DFT results

NaBi(CO₃)₂ (space group C2/c); r²SCAN; calculated direct gap E_g^dir: 4.58 eV; calculated E_g (with SOC): 3.73 eV
C8H15N3S (space group P-1); r2SCAN+rVV10; shortest H–N distance: 1.01 angstrom; shortest C–H distance: 1.09 angstrom; shortest C–N distance: 1.28 angstrom; shortest C–S distance: 1.70 angstrom